Simulation summary

1. tetragonal W₂Os₄GaSn in P4/mmm: r2SCAN-L (remark: doubtful: it includes the strain energy of another functional's geometry) energy of mixing from WOs2Ga and WOs2Sn in the P4/mmm structure 19.18 meV/atom